DFT results

Formula  Space group  Case  Functional  Remark  me* [m0]  lab value
3R-MoSe2  R3m  +1% uniaxial strain along [0001]  rev-vdW-DF2  -  0.60  MoSe2 (P63/mmc): electron mass = 0.8 m_e (monolayer)
SnPbMg2Se2Te2  P3m1  biaxially strained by -3% in the (0001) plane  WC  -  0.38  -
Mg2ZnSe2Te  Cmc2_1  -  DFT (PBEsol)  -  0.15  -
Cl  Cmce  -  HSE06+D3  -  4.33  -
Ba2ZrPdO6  Fm-3m  -  TASK  doubtful  0.37  -
SOI2  P2_1/m  -  AK13  doubtful  2.00  -
CsZn2I5  C2  -  DFT (r2SCAN)  -  0.40  -
C16H4Br4N4  P-1  +3.6% biaxial strain in the (100) plane  rVV10  doubtful  2.76  -